At the r²SCAN level, Co$_3$Mn$_5$ (No. 229) shows a formation energy from the elements of -0.14 eV per atom.
At the r2SCAN+rVV10 level, CuIn3Al8Sb12 (P1) shows a formation energy from the elements of -0.15 eV per atom.
According to r2SCANh, Ag16Ga15AsTe8S24 (P1) has a formation energy from the elements of -0.53 eV per atom.
At the r²SCAN level, CoFe$_{14}$Ge (No. 65) shows a formation energy from the elements of -0.05 eV per atom.
According to r²SCAN, Na5Hf2F13 (C2/m) has a formation energy from the elements of -3.61 eV per atom.
According to r²SCAN, Y$_5$Si$_2$As$_2$ (No. 64) has a formation energy from the elements of -1.22 eV per atom.
At the r²SCAN level, Ga$_8$ZnNi$_6$ (No. 221) shows a formation energy from the elements of -0.29 eV per atom.
At the r2SCAN+rVV10 level, GaSc$_4$S$_2$ (No. 63) shows a formation energy from the elements of -1.48 eV per atom.
At the r²SCAN level, bcc rhenium shows a formation energy from the elements of 0.27 eV per atom.
At the r2SCAN+rVV10 level, AlLiGeSe$_4$ (No. 82) shows a formation energy from the elements of -0.83 eV per atom.
According to r²SCAN, V64CuAl31C32 (P-6m2) has a formation energy from the elements of -0.58 eV per atom.
At the r²SCAN level, La7Ni16 (I-42m) shows a formation energy from the elements of -0.28 eV per atom.
According to r2SCAN+rVV10, ScLiBr$_4$ (No. 13) has a formation energy from the elements of -1.88 eV per atom.
According to r²SCAN, Mn6Zn2CN (P4/mmm) has a formation energy from the elements of -0.25 eV per atom.
At the HSE06+D3 level, SnS$_2$ (tin disulfide) (No. 137) shows a formation energy from the elements of -0.41 eV per atom. As measured, SnS2 (P-3m1) has a formation enthalpy of -154 kJ/mol, or -0.532 eV/atom (298 K).
According to r2SCANh, Mo$_{11}$Zn$_{12}$SeO$_{48}$ (No. 5) has a formation energy from the elements of -1.88 eV per atom.